First-principles data

In experiments on Ge1 In1 Sb1 Te4 (trigonal), the density is 6.4722 g/cm³ (X-ray density from lattice parameters). rhombohedral Ge1 In1 Sb1 Te4 (space group #160) was studied in rev-vdW-DF2, where its length of lattice vector a equals 4.290 angstrom, its c equals 39.53 angstrom, its ρ equals 6.481 g/cm^3, its average nearest-neighbor distance ⟨dNN⟩ equals 2.976 angstrom and its average distance d_avg from In to the 6 nearest atoms equals 3.036 angstrom.

Within GGA-PBEsol, tetragonal Ba1 Ge1 Si1 (space group #109) is found to have a D(E) averaged from about 0.4 eV below to about 0.4 eV above EF of 0.341 states/eV per atom and a ΔE_mix vs. I41/amd BaGe2 and I41/amd BaSi2 of 13.64 meV/atom.